{"formula": "wurtzite GaN", "sg": "P63mc", "case": "Be on Ga's site next to a vacancy of Ga, charge -2, spin 1, about C1 symmetry, nucleus: Ga with 4 N at 1.92 to 1.97 Å, 1.92 Å from the atom with the most spin", "xc": "r2SCAN on HSE06 geometries", "remark": "the sign means little, as η is near 1", "quadrupole coupling eQVzz/h of ⁶⁹Ga [MHz]": -14.1}